First-principles data

r2SCAN+rVV10 run on a shorted capacitor of polar (Pca21) Hf0.5Zr0.5O2 (111) between Ru(0001) electrodes, 6 cation planes thick, ordered alloy, hcp Ru strained to fit the film, abrupt single-domain model, polarization counted from cubic fluorite, polarized from bottom to top, with one added H atom just under cation plane 3 from the bottom (by its place in the cubic fluorite), one per 45 Å², neutral cell, planes counted from the interface that the polarization points away from (remark: not checked against measurements) finished: average Bader charge of the cations in cation plane 1 = 2.55 e, average Bader charge of the cations in cation plane 2 = 2.66 e, average Bader charge of the cations in cation plane 3 = 2.66 e, average Bader charge of the cations in cation plane 4 = 2.67 e, average Bader charge of the cations in cation plane 5 = 2.67 e, average Bader charge of the cations in cation plane 6 = 2.49 e